DFT results

Compound  Space group  System  Method  Remark  Result  experiment
strontium titanium oxide Sr<sub>4</sub>Ti<sub>3</sub>O<sub>10</sub>  I4/mmm  -0.8% (110) biaxial strain  r2SCAN  -  ε(0) 340.6  unstrained Sr4Ti3O10 (I4/mmm): static permittivity 76 (ceramic, microwave frequency)
Si<sub>3</sub>C  Imm2  fixed Ge<sub>3</sub>C cell  PBEsol  -  electronic density of states near the Fermi level (within about 0.2 eV) 0.211 states/eV per atom  -
Ag<sub>3</sub>Cu intermetallic  Pmm2  -  r²SCAN+D4  -  formation enthalpy 0.10 eV per atom  -
Ta<sub>3</sub>Nb<sub>2</sub>CN<sub>4</sub>  P-6m2  -  PBEsol+SOC  -  electronic density of states near the Fermi level (within about 0.2 eV) 0.320 states/eV per atom  -
MoRu<sub>5</sub> intermetallic  P-62m  -  r2SCAN  -  ρ 12.04 g/cm^3; mean nearest-neighbour (NN) spacing 2.657 Å; cell length a 4.725 Å; lattice parameter c 4.288 Å; ⟨d⟩ from the Mo site to its 12 NNs 2.702 Å  -
Ca<sub>2</sub>SeTe  R-3m  -  HSE06  -  calculated energy gap 2.38 eV  -
yttrium aluminum oxide YAl<sub>3</sub>O<sub>6</sub>  R3  +2.25% [0001] uniaxial strain  r2SCAN  -  E<sub>strained</sub> − E<sub>unstrained</sub> 4.449 meV atom⁻¹; uniaxial stress (tension positive) 6.550 GPa  -
BaSrMgMoO<sub>6</sub>  F-43m  -  r²SCAN+D3(BJ)  -  highest zone-center phonon frequency of the computed cell 817.5 1/cm  -
BaRaCaWO<sub>6</sub>  F-43m  -  PBEsol+D3(BJ)  -  volume 14.5 Å3/atom  -
kesterite Ag2ZnGeS4  I-4  -  PET-OMat-S (machine-learned potential)  -  orientation-averaged phonon thermal conductivity at 300 K 0.996 W/m-K; lattice contribution to the thermal conductivity normal to the c axis at 300 K 1.019 W/m-K; κ<sub>ph</sub> ∥ c at 300 K 0.948 W/m-K; mean phonon thermal conductivity κ<sub>ph</sub> at 300 K, excluding phonon-isotope scattering 1.000 W/m-K  -
potassium silver antimonide K<sub>2</sub>AgSb  Cmcm  -2.25% [100] uniaxial strain  LDA  -  E<sub>strained</sub> − E<sub>unstrained</sub> 2.172 meV atom⁻¹; uniaxial stress (tension positive) -0.991 GPa  -
CuGePS  R3m  on the lattice of CuGePSe  PBEsol+SOC  -  electronic density of states near the Fermi level (within about 0.2 eV) 0.098 states/eV per atom  -
zirconium hafnium aluminum carbide Zr<sub>3</sub>Hf<sub>2</sub>AlC<sub>2</sub>  P3m1  fixed Zr<sub>3</sub>Ta<sub>2</sub>AlC<sub>2</sub> cell  HSE06  -  calculated energy gap 0.00 eV  -
Ti3Pt4  I4/mmm  -  BEEF-vdW  -  volume 16.3 Å3/atom  -
CsCl-type PdCu  -  -  sX-LDA  -  electronic density of states near the Fermi level (within about 0.2 eV) 0.151 states/eV per atom; mean carrier speed at the Fermi energy 13.27 10⁵ m/s  -
strontium palladium hydride Sr<sub>2</sub>PdH<sub>4</sub>  I4/mmm  -  MACE-MPA-0 (machine-learned potential)  -  Voigt–Reuss–Hill shear modulus 19.57 GPa; VRH-averaged elastic modulus E 50.17 GPa; stiffness matrix element C11 74.60 GPa; stiffness matrix element C12 13.00 GPa; stiffness matrix element C13 25.58 GPa; stiffness matrix element C33 67.67 GPa  -
In<sub>3</sub>Ga<sub>3</sub>PAs<sub>5</sub>  Pmm2  -  PET-OMAD-S (machine-learned potential)  -  Voigt–Reuss–Hill shear modulus 29.60 GPa; VRH-averaged elastic modulus E 76.25 GPa; Voigt-Reuss-Hill Poisson ratio ν<sub>VRH</sub> 0.288; H<sub>V</sub> (empirical estimate) 4.470 GPa; speed of sound (longitudinal, polycrystalline) 4.320 km/s; aggregate shear-wave velocity V<sub>S</sub> 2.358 km/s  -
yttrium aluminum nitride Y<sub>3</sub>AlN  Pm-3m  -  PET-OMAD-S (machine-learned potential)  -  frequency of the lowest Γ-point optical mode (negative values denote imaginary frequencies) 135.5 1/cm  -
TiTaWAl intermetallic  F-43m  -  RPA@r²SCAN  -  formation enthalpy -0.17 eV per atom  -
ZnAl<sub>3</sub> intermetallic  Cmmm  -  MACE-MPA-0 (machine-learned potential)  without LO-TO splitting  highest phonon wavenumber at q = 0 (without LO–TO splitting) 276 1/cm  -
Ba2ZnGe  Fm-3m  -  SevenNet-0 (machine-learned potential)  -  speed of sound (longitudinal, polycrystalline) 2.473 km/s; aggregate shear-wave velocity V<sub>S</sub> 1.249 km/s; Debye temperature from elastic constants 128.9 K  -
CsRb<sub>2</sub>NbSe<sub>3</sub>Te  Cm  +1% [010] uniaxial strain  MS0  -  volume 41.1 Å3/atom  -
Ag<sub>2</sub>Al<sub>2</sub>TeS<sub>3</sub>  C2  -  LDA  -  orientationally averaged effective hole mass (harmonic average) 0.410 m₀  -
Cu<sub>2</sub>NiSiS<sub>3</sub>Te  Cm  -  HSE06  -  formation enthalpy -0.51 eV per atom  -